Simulation summary

Task: estimate the PET-MAD-S 1.6+D3(BJ) (machine-learned potential) result for rhombohedral Zr₃TiF₈ (#160).
Answer: formation energy -3.1 eV/atom

Task: estimate the SCAN result for MgScNiCu (F-43m).
Answer: formation energy -0.3 eV/atom